Calculated properties

We ran r2SCAN on HSE06 geometries on a complex of a Ca-on-Al substitution and a Ca-on-Al substitution in wurtzite AlN (charge -1, spin 1/2, about Cs symmetry, nucleus: N with 4 Al at 1.88 to 1.91 Å, 2.89 Å from the atom with the most spin, mean of 2 alike) and found that its quadrupolar coupling constant CQ for nitrogen-14 is -0.32 MHz and its site spin magnetisation (Voronoi-cell integration) is 0.018 electrons.